With LAK on r2SCAN geometries, we obtain for a Zn atom (neighbours O at 1.92, 2.08, 2.11, 2.12 and 2.17 Å; nearest metal Ga at 2.90 Å; 2.27 Å from the defect) at interstitial H (charge +1; as a hydroxyl; nearest metals Zn at 2.3 Å, Zn at 2.4 Å, In at 2.5 Å, Ga at 2.7 Å and Ga at 3.4 Å) in reduced-density amorphous InGaZnO4 (ρ = 5.53 g cm⁻³) (remark: such values missed their lab check; a learned potential made the glass) a quadrupole coupling C_Q of ⁶⁷Zn of -14.5 MHz and a field-gradient asymmetry η of 0.84.